Simulation summary

PET-OMAD-S (machine-learned potential) run on Sc₄AlN₅ (space group C2/m) finished: volume per atom = 11 Å^3/atom
HSE06@PBE run on chalcopyrite silver aluminum diselenide (110) surface, 4.2 Å slab finished: conduction band minimum below the vacuum level = 3.3 eV
r²SCAN run on Ge₆Si (space group C2/m), neutral missing Ge atom (VGe) (site 5 of 6), 42-atom simulation cell (remark: doubtful: the moment doesn't fit the electron count, so bands are partly filled on this k-mesh) finished: theoretical HOMO-LUMO gap = 0.000 eV
vdW-DF-C09 run on cubic argentous oxide (111) surface, 5.4 Å slab finished: E_vac − E_VBM = 5.3 eV
HSE run on InGaSSe (space group R3m) finished: theoretical direct gap E_g,dir = 1.562 eV
MACE-MPA-0 (machine-learned potential) run on Na2BrCl (space group P4/mmm) finished: volume per atom = 26 Å^3/atom
r²SCAN run on HfMoN₂ (space group P6̄m2), neutral missing Mo atom (VMo), relative to the pure elements, supercell of 32 atoms (remark: doubtful: it includes the strain energy of another functional's geometry) finished: energy of formation = -0.4 eV
LDA run on GeBi₂Te₄ (space group R3̄m), As substitutional on Te (AsTe) (3-fold site), 1 of 16 replaced (remark: doubtful: it includes the strain energy of another functional's geometry) finished: ΔE_sub = 0.7 eV
LDA run on wurtzite SnC (space group P63mc) finished: a = 3.529 angstrom, c-axis length = 5.781 angstrom, D_calc = 6.961 g/cm3, mean distance to the closest neighbouring atom = 2.161 angstrom, shortest distance between non-H atoms = 2.161 angstrom
GGA-PBEsol run on rhombohedral aluminium carbide, neutral Al antisite on the C site (AlC) (6-fold site), (0001)-oriented, in-plane biaxial strain of -1.5%, supercell size 28 atoms finished: theoretical HOMO-LUMO gap = 0.000 eV
GGA-PBE run on TiNbGe4 (space group F222), (110) surface, 4.4 Å film finished: surface formation energy = 1.6 J/m²
GGA-PBE run on K₃NaGa₆ (space group I4mm) (remark: doubtful: it includes the strain energy of another functional's geometry) finished: formation energy = -0.1 eV/atom
r2SCAN+D3(BJ)-ATM run on Sn₂Si₃C₄Ge (space group Cm), N substitutional on C (NC) (site 3 of 4), 1 of 12 replaced finished: density of electronic states g(E) within roughly 0.4 eV on either side of the Fermi level = 0.135 states/eV per atom
r²SCAN run on tetragonal hafnium dioxide (100) surface, 7.2 Å slab finished: conduction band minimum below the vacuum level = 1.9 eV; vs observed: HfO2 (phase not stated): electron affinity 2.7 eV
rSCAN run on GaAlAs₂ (space group P3m1), Pb substitutional on Al (PbAl) (site 3 of 3), 1 of 12 replaced (remark: doubtful: it includes the strain energy of another functional's geometry) finished: ΔE_sub = 2.3 eV
GGA-PBE run on TaNbTiN3 (space group P-6m2), Bi substituting for Ti (site 2 of 2), 25% Bi finished: average distance from the dopant site to its 6 nearest neighbors = 2.821 angstrom, relative variation of the volume per atom = 7.847 %